First-principles data

Q: What does r2SCAN give for KNaNdNbO5 (P4/nmm, tetragonal) (at a temperature of 300 K)?
A: The phonon frequency below which 50% of the heat is carried is 50 1/cm and the phonon frequency below which 90% of the heat is carried is 308 1/cm.

Task: estimate the r²SCAN+rVV10 result for BiInSe2 (R3m) (at 300 K).
Answer: phonon frequency below which 50% of the heat is carried 27 1/cm and phonon frequency below which 90% of the heat is carried 81 1/cm

Task: estimate the r2SCAN result for A-type Eu2O3 (at a temperature of 300 K).
Answer: phonon frequency below which 50% of the heat is carried 63 1/cm and phonon frequency below which 90% of the heat is carried 197 1/cm

Q: What does r2SCAN give for Sr2Pt3O8 (R-3m, rhombohedral) (at a temperature of 600 K)?
A: The phonon frequency below which 50% of the heat is carried is 62 1/cm and the phonon frequency below which 90% of the heat is carried is 194 1/cm.

Task: estimate the r²SCAN+rVV10 result for Ge2SbS3 (P21/m, monoclinic) (at a temperature of 300 K).
Answer: phonon frequency below which 50% of the heat is carried 49 1/cm and phonon frequency below which 90% of the heat is carried 125 1/cm

Q: What does r2SCAN give for Rb2PtF6 (P-3m1, trigonal) (at a temperature of 300 K)?
A: The phonon frequency below which 50% of the heat is carried is 45 1/cm and the phonon frequency below which 90% of the heat is carried is 119 1/cm.

Task: estimate the r²SCAN+rVV10 result for CrTeS (P3m1, trigonal) (at a temperature of 300 K).
Answer: phonon frequency below which 50% of the heat is carried 43 1/cm and phonon frequency below which 90% of the heat is carried 82 1/cm

Q: What does r2SCAN give for PrEr3S6 (P21/m) (at 300 K)?
A: The phonon frequency below which 50% of the heat is carried is 44 1/cm and the phonon frequency below which 90% of the heat is carried is 102 1/cm.